PbSe2 (I4/mcm, #140), under 1 GPa | MACE-MPA-0 (machine-learned potential) (remark: without LO-TO splitting) | top optical phonon: 208 cm⁻¹
Ag2ZnPbS2Te2 (Fmm2, #42) | LDA (remark: without LO-TO splitting) | top optical phonon: 318 cm⁻¹
Sc2CaSnO6 (R3) | GGA-PBEsol (remark: without LO-TO splitting) | top optical phonon: 646 cm⁻¹
KLaIn2Br6 (R3, #146) | GGA-PBEsol (remark: without LO-TO splitting) | top optical phonon: 155 cm⁻¹
In3GaSe6 (R3) | GGA-PBEsol (remark: without LO-TO splitting) | top optical phonon: 210 cm⁻¹
Zn5S4Se (Cm, #8) | SevenNet-0 (machine-learned potential) (remark: without LO-TO splitting) | top optical phonon: 287 cm⁻¹
Rh2Sn3Si (Fmm2, #42) | PET-OMat-S (machine-learned potential) (remark: without LO-TO splitting) | top optical phonon: 242 cm⁻¹
InGaPSb (P21/m, #11), lattice fixed to that of InAlPSb | HSE (remark: without LO-TO splitting) | top optical phonon: 331 cm⁻¹
KAgTiF6 (P312), on the lattice of KAgZrF6 | GGA-PBEsol (remark: without LO-TO splitting) | top optical phonon: 566 cm⁻¹
LaTiBiO6 (P312, #149) | HSE (remark: without LO-TO splitting) | top optical phonon: 658 cm⁻¹
GaBP2 (P-4m2, #115), ε_biax = +1.2% in the (110) plane | GGA-PBEsol (remark: without LO-TO splitting) | top optical phonon: 666 cm⁻¹
Ca3NP (P63/mmc, #194) | PET-MAD-S 1.6 (machine-learned potential) (remark: without LO-TO splitting) | top optical phonon: 673 cm⁻¹